DFT results

crystal & system & theory & remark & result \\
\hline
aqueous reaction of HF with Si(NH2)3–NHSiF3 (a molecular model of silicon nitride) to cleave the Si–N linkage & 3 further explicit waters, etchant at 1 mol/L, associative path & ωB97M-V/SMD//B3LYP-D4 & this method missed its lab check; in ωB97M-V/SMD it lies below a neighboring minimum, so is no barrier from that side & TS2 free energy vs. free reactants (2 H transfers, 25 °C) -14.7 kJ mol⁻¹ \\
aqueous-phase Si–H hydrolysis of SiF3-H by H2O & 3 further explicit waters, in pure water, associative path & LC-ωPBE-D3(BJ)/SMD//B3LYP-D4 & this method missed its lab check; in ωB97M-V/SMD it lies below a neighboring minimum, so is no barrier from that side & ΔG‡(TS2, H transfer) measured from the separated reactants at 25 °C -0.2 kJ mol⁻¹ \\
the aqueous cleavage of the Si-N bond of SiF3-NH2 (a cluster model of silicon nitride) by water (helped by H3PO4) & 3 further explicit waters, etchant at 1 mol/L, associative path & ωB97M-V/C-PCM//B3LYP-D4 & this method missed its lab check; in ωB97M-V/SMD it lies below a neighboring minimum, so is no barrier from that side & TS2 free energy vs. free reactants (2 H transfers, 25 °C) 31.2 kJ mol⁻¹ \\
Ge-Ge scission by H2O(l) (Ge model cluster: GeF3-GeH3) & 3 further explicit waters, in pure water, associative path & LC-ωPBE-D3(BJ)/SMD//B3LYP-D4 & this method missed its lab check; in ωB97M-V/SMD it lies below a neighboring minimum, so is no barrier from that side & G(TS2) − ΣG(isolated reactants) for the Ge–O bond-forming step at 25 °C 30.8 kJ mol⁻¹ \\
HF2⁻ attack on a Si(OSiH3)(OH)2-OSiH3 cluster representing SiO2 with Si–O bond rupture in aqueous medium & 3 further explicit waters, etchant at 1 mol/L, associative path & r2SCAN-D4/SMD//B3LYP-D4 & this method missed its lab check; in ωB97M-V/SMD it lies below a neighboring minimum, so is no barrier from that side; the vibrations don't confirm a saddle & ΔG‡(TS2, H transfer) measured from the separated reactants at 25 °C 27.9 kJ mol⁻¹ \\
reaction SiH2(OH)-SiF3 + H2O (Si-Si cleavage, aqueous, Si cluster model) & 3 further explicit waters, in pure water, associative path & LC-ωPBE-D3(BJ)/SMD//B3LYP-D4 & this method missed its lab check; in ωB97M-V/SMD it lies below a neighboring minimum, so is no barrier from that side & ΔG‡(TS2, H transfer) measured from the separated reactants at 25 °C 45.5 kJ mol⁻¹; Gibbs energy of the third transition state relative to the separated reactants (Si-Si breaks, 25 °C) 61.7 kJ/mol; G_rel of the 4th TS (2 hydrogen transfers, 25 °C, zero at separated reactants) 34.9 kJ mol⁻¹ \\
aqueous-phase scission of the Si-O linkage by H2F3⁻ in the Si(OSiH3)2(CH3)-OSiH3 cluster representing an organosilicate low-κ dielectric & 3 further explicit waters, etchant at 1 mol/L, associative path & ωB97M-V/C-PCM//B3LYP-D4 & this method missed its lab check; in ωB97M-V/SMD it lies below a neighboring minimum, so is no barrier from that side & relative Gibbs energy of TS2 at 25 °C (Si-O cleavage and 2 H transfers, separated reactants set to zero) 68.2 kJ mol⁻¹ \\
the aqueous cleavage of the Si-O bond of SiF2-O in the ring SiF2O(SiH2O)2 (a cluster model of strained SiO2) by water (helped by H3PO4) & 3 further explicit waters, etchant at 1 mol/L, associative path & r2SCAN-D4/SMD//B3LYP-D4 & this method missed its lab check; in ωB97M-V/SMD it lies below a neighboring minimum, so is no barrier from that side & ΔG‡(TS2, H transfer) measured from the separated reactants at 25 °C 20.9 kJ mol⁻¹; Gibbs free energy change from the isolated reactants to the third transition state (coupled Si-O cleavage and H transfer) at 25 °C 23.3 kJ mol⁻¹ \\
the aqueous cleavage of the Si-N bond of Si(CH3)(NH2)2-NHSiH3 (a cluster model of SiCN) by HF2⁻ & 3 further explicit waters, etchant at 1 mol/L, associative path & ωB97M-V/C-PCM//B3LYP-D4 & this method missed its lab check; in ωB97M-V/SMD it lies below a neighboring minimum, so is no barrier from that side & TS2 free energy vs. free reactants (2 H transfers, 25 °C) 59.5 kJ mol⁻¹; free energy of the third activated complex (H transfer) relative to the sum of the individual reactant free energies at 25 °C 56.2 kJ mol⁻¹ \\
aqueous cleavage of the Si-O bond of Si(CH=CH2)(OH)2-OSiH3 (a cluster model of a low-k film or a silane's monolayer) by water (helped by H3PO4) & 3 further explicit waters, etchant at 1 mol/L, associative path & r2SCAN-D4/SMD//B3LYP-D4 & this method missed its lab check; in ωB97M-V/SMD it lies below a neighboring minimum, so is no barrier from that side & ΔG‡(TS2, H transfer) measured from the separated reactants at 25 °C 67.1 kJ mol⁻¹ \\
Si–N bond cleavage in SiH(NH2)2-NHSiH3 (H-rich nitride or polysilazane model cluster) via acidic hydrolysis with aqueous H3O⁺ & 3 further explicit waters, etchant at 1 mol/L, associative path & r2SCAN-D4/SMD//B3LYP-D4 & this method missed its lab check; in ωB97M-V/SMD it lies below a neighboring minimum, so is no barrier from that side & ΔG‡(TS2, H transfer) measured from the separated reactants at 25 °C -27.7 kJ mol⁻¹; free energy of the third transition state (2 hydrogen transfers) relative to the isolated reactants at 25 °C -24.5 kJ mol⁻¹ \\
aqueous-phase Si–F hydrolysis of Si(OH)F2-F by H2O & 3 further explicit waters, in pure water, associative path & LC-ωPBE-D3(BJ)/SMD//B3LYP-D4 & this method missed its lab check; in ωB97M-V/SMD it lies below a neighboring minimum, so is no barrier from that side & ΔG‡(TS2, H transfer) measured from the separated reactants at 25 °C 1.2 kJ mol⁻¹ \\
aqueous cleavage of the B-O bond of B(OH)2-OSi(OH)3 (a cluster model of borosilicate glass) by acetic acid & 3 further explicit waters, etchant at 1 mol/L, associative path & LC-ωPBE-D3(BJ)/SMD//B3LYP-D4 & this method missed its lab check; in ωB97M-V/SMD it lies below a neighboring minimum, so is no barrier from that side & ΔG‡(TS2, H transfer) measured from the separated reactants at 25 °C 49.5 kJ mol⁻¹ \\
the aqueous cleavage of the Si-O bond of Si(OH)3-OSiH3 (a cluster model of SiO2) by NH2OH (by its O) & 3 further explicit waters, etchant at 1 mol/L, associative path & ωB97M-V/SMD//B3LYP-D4 & this method missed its lab check; in ωB97M-V/SMD it lies below a neighboring minimum, so is no barrier from that side & ΔG‡(TS2, H transfer) measured from the separated reactants at 25 °C 86.1 kJ mol⁻¹; Gibbs free energy of TS3 (Si-O bond cleavage) relative to the separated reactants at 25 °C 80.2 kJ mol⁻¹ \\
cleavage of the Si–O bond by aqueous F⁻ in the Si(OH)F2-OSiH3 cluster model of SiO2 & 2 further explicit waters, etchant at 1 mol/L, associative path & ωB97M-V/C-PCM//B3LYP-D4 & this method missed its lab check; in ωB97M-V/SMD it lies below a neighboring minimum, so is no barrier from that side & G(TS2) − ΣG(isolated reactants) for the Si–O bond-forming step at 25 °C -3.6 kJ mol⁻¹ \\
aqueous reaction of H3PO4 with SiF3–NH2 (a molecular model of silicon nitride) to cleave the Si–N linkage & 3 further explicit waters, etchant at 1 mol/L, associative path & ωB97M-V/C-PCM//B3LYP-D4 & this method missed its lab check; in ωB97M-V/SMD it lies below a neighboring minimum, so is no barrier from that side & ΔG‡(TS2, H transfer) measured from the separated reactants at 25 °C 17.0 kJ mol⁻¹ \\
aqueous reaction of H3PO4 with Sn(OH)3-NHSn(OH)3 (a model cluster for the oxidised surface of tin nitride) that breaks the Sn–N bond & 3 further explicit waters, etchant at 1 mol/L, a path on which the metal first binds the new group & LC-ωPBE-D3(BJ)/SMD//B3LYP-D4 & this method missed its lab check; no saddle was found, so a constrained structure stands in for it; includes the metal's uptake of water; the metal may hold too few waters; forms with a further bridge, which can be much lower, were left out & relative free energy of TS2 at 25 °C (Sn-N cleavage, separated reactants taken as zero) -57.3 kJ mol⁻¹ \\
splitting of the Si–N linkage of Si(OH)3-N(SiH3)2 (a molecular model of silicon nitride) by a pair of HF molecules in aqueous media & 3 further explicit waters, etchant at 1 mol/L, its parts already together, associative path & PBE0-D3(BJ)/SMD//B3LYP-D4 & this method missed its lab check; in ωB97M-V/SMD it lies below a neighboring minimum, so is no barrier from that side & ΔG‡(TS2, H transfer) measured from the separated reactants at 25 °C 35.2 kJ mol⁻¹ \\
the aqueous oxidation of the Si-Si bond of SiHF-Si on an edge of a ten-atom cage cut from silicon and capped with H, as on a (100) face (a cluster model of silicon) by peracetic acid & 3 further explicit waters, etchant at 1 mol/L, multistep oxidation & ωB97M-V/SMD//B3LYP-D4 & this method missed its lab check; a structure keeps a stray imaginary mode & Gibbs free energy of TS2 (Si–O bond formation, Si–Si and O–O bond cleavage, 2 H transfers) relative to the separated reactants at 25 °C 66.3 kJ mol⁻¹ \\
aqueous-phase silicon–oxygen bond cleavage by HF in hydrogen silsesquioxane modeled as the SiH(OH)2–OSiH3 cluster & 3 further explicit waters, etchant at 1 mol/L, associative path & DLPNO-CCSD(T)/CBS//B3LYP-D4 plus ωB97M-V/SMD solvation & this method missed its lab check; in ωB97M-V/SMD it lies below a neighboring minimum, so is no barrier from that side & ΔG‡(TS2, H transfer) measured from the separated reactants at 25 °C 47.9 kJ mol⁻¹; Gibbs free energy of TS3 (Si-O bond cleavage) relative to the separated reactants at 25 °C 34.9 kJ mol⁻¹ \\
oxidation of the Ga–As bond in the GaAs cluster model Ga(OH)2(H2O)-AsH2 by H2O2 in aqueous solution & 1 further explicit water, etchant at 1 mol/L, multistep oxidation & r2SCAN-D4/SMD//B3LYP-D4 & this method missed its lab check; no saddle was found, so a constrained structure stands in for it; includes the metal's uptake of water; the metal may hold too few waters & relative free energy of TS2 at 25 °C (Ga-As cleavage, separated reactants taken as zero) -216.6 kJ mol⁻¹ \\
aqueous cleavage of the Sb-O bond of Sb(OH)2-OSb(OH)2 (a cluster model of the native oxide of a III-V compound of Sb) by water & 3 further explicit waters, in pure water, associative path & ωB97M-V/SMD//B3LYP-D4 & this method missed its lab check; in ωB97M-V/SMD it lies below a neighboring minimum, so is no barrier from that side & ΔG‡(TS2, H transfer) measured from the separated reactants at 25 °C 65.7 kJ mol⁻¹ \\
Si-N bond-breaking reaction in wet etching of silicon nitride by aqueous HF plus H3O⁺ (cluster model Si(NHSiH3)(NH2)2-NH2) & 3 further explicit waters, etchant at 1 mol/L, its parts already together, associative path & PBE0-D3(BJ)/SMD//B3LYP-D4 & this method missed its lab check; in ωB97M-V/SMD it lies below a neighboring minimum, so is no barrier from that side & TS2 free energy vs. free reactants (2 H transfers, 25 °C) -58.4 kJ mol⁻¹ \\
aqueous-phase hydrolysis of the Si-O linkage by H3O⁺ in the Si(OH)2F-OSiH3 cluster representing SiO2 & 4 further explicit waters, etchant at 1 mol/L, associative path & r2SCAN-D4/SMD//B3LYP-D4 & this method missed its lab check; in ωB97M-V/SMD it lies below a neighboring minimum, so is no barrier from that side; probably too high, as the hydronium must stay beside the bond & ΔG‡(TS2, H transfer) measured from the separated reactants at 25 °C 48.7 kJ mol⁻¹ \\